Ac2 Cs1 F7 (space group #65) | GGA-PBEsol | calculated direct band gap 5.813 eV
ordered Mg0.5Zn0.5S0.25Te0.75 (space group #6), neutral missing Mg atom (next to 4 Te), calculated in a cell of 32 atoms | r²SCAN (remark: doubtful: the moment doesn't fit the electron count, so bands are partly filled on this k-mesh) | total magnetic moment per cell 1.782 μB | largest atomic spin magnetic moment 0.229 μB
Bi1 In1 Sb1 (space group #194) | GGA-PBEsol | density of states within about 0.4 eV of the Fermi energy 0.532 states/eV per atom
tantalum diboride (TaB2) (space group #141), (110) surface, 11.2-Å-thick slab | r²SCAN | density of states within about 0.2 eV of the Fermi energy 0.246 states/eV per atom